Computed values

formula, space group, system, functional, remark, result, experiment
Cs1 I2 In1, #164, "(10-10) face, 13.4-Å-thick slab", HSE06@PBE, -, VBM depth below vacuum 5.59 eV, -
Nb1 O2, #12, -, r²SCAN, -, minimum distance between any two atoms 1.778 Å, -
Bi1 S2 Sc3 Se2 Te2, -, 2D sheet, PBEsol0, doubtful, VBM depth below vacuum 6.75 eV, -
C5 Hf1 Ta7, #160, -, r²SCAN, doubtful: it includes the strain energy of another functional's geometry, ΔH_f -0.70 eV per atom, -
Mo1 Se8 Ta1 W2, #25, "V_Se^{0} center (site 3 of 4), cell size N_atoms = 24", GFN1-xTB (tight binding), -, density of electronic states g(E) within roughly 0.4 eV on either side of the Fermi level 0.181 states/eV per atom, -
ordered Ta0.5Nb0.5Ru, #10, -, PBEsol, -, softest optical mode frequency at q = 0 (negative if unstable) 62.36 cm-1, -
Al6 As5 P1, #6, -, GFN1-xTB (tight binding), -, "Hill-averaged shear modulus G_H 29.36 GPa; Hill-averaged Young's modulus 77.05 GPa; frequency of the highest optical mode at Γ in the computed cell 405.9 cm-1; polycrystalline Poisson's ratio ν (Hill average) 0.312; H_V (empirical estimate) 4.434 GPa; speed of sound (longitudinal, polycrystalline) 5.435 km s⁻¹", -
Al1 Cu1, #187, "(11-20) face, 8.3-Å-thick slab", r2SCAN+D4, -, WF 4.20 eV, -
C1 Si3, #42, -, PBE, -, density of electronic states g(E) within roughly 0.2 eV on either side of the Fermi level 0.114 states/eV per atom, -
As3 Hg1 Zn4, #123, "As_Hg^{0} center, 32-atom supercell, elemental reference states", PBEsol, -, defect formation energy 1.08 eV, -
W2Mo2GeSi7, Pm, "neutral Si vacancy (site 7 of 7), 24-atom cell, from the pure elements", PBE, doubtful: it includes the strain energy of another functional's geometry, defect formation energy 2.74 eV, -
Al1 Au2 Mn1, #225, "(110) face, 6.8-Å-thick slab", PBE, -, calculated energy gap 0.00 eV, -
Ag1 Y1, #221, "Y_Ag^{0} center, cell size N_atoms = 32", r²SCAN, -, density of electronic states g(E) within roughly 0.4 eV on either side of the Fermi level 0.814 states/eV per atom, -
C1 In1 Ti2, #194, "Ti_In^{0} center, cell size N_atoms = 32", PBE, -, density of electronic states g(E) within roughly 0.4 eV on either side of the Fermi level 0.530 states/eV per atom, -
beta-Si3N4, -, -, LDA, -, calculated largest eigenvalue gap in the neighborhood of the Fermi level 4.042 eV; calculated energy separation between the highest filled and lowest empty states 4.042 eV, Si3N4 (amorphous): band gap 5.0 eV (stoichiometric)
C1 Mo1 N2 Ti2, #187, -, LDA, -, density of electronic states g(E) within roughly 0.4 eV on either side of the Fermi level 0.566 states/eV per atom, -
S1 Se2 Zn3, #156, -, HSE06@PBE, -, calculated smallest direct gap 2.251 eV, -
LiSiNO, Pca21, "Mn substituting for Li, 1 in 8", PBE, -, a-axis length 5.248 Å; cell length b 6.422 Å; lattice parameter c 4.824 Å; ⟨d⟩ from the doped site to its 3 NNs 2.111 Å; relative change in volume per atom 1.161 %, -
Hf1 Ni2 Sb1, #194, -, MACE-MPA-0 (machine-learned potential), -, ΔH_f -0.54 eV per atom, -
Zr6PtGa2, P-62m, "neutral Zr vacancy (14-fold site), 27-atom cell, from the pure elements", PET-OMat-S (machine-learned potential), -, defect formation energy 2.06 eV, -
Ag1 Mo1, #11, "(010) face, 10.2-Å-thick slab", PBEsol, -, average nearest-neighbor distance ⟨d_NN⟩ 2.544 Å; film thickness t from the outermost nuclear positions 8.451 Å; minimum distance between any two atoms 2.352 Å, -
Cd1 H6 Si1, #148, "Al_Si center, 1 in every 4 substituted", PBE, -, substitution energy E_sub 0.46 eV, -
alpha-Sn, Fd-3m, -, PBEsol+D3(BJ), doubtful, density of electronic states g(E) within roughly 0.2 eV on either side of the Fermi level 0.083 states/eV per atom, -
zinc-blende ScN, #216, "(110) face, 6.8-Å-thick slab", r²SCAN, -, specific surface energy 1.72 J m-2, -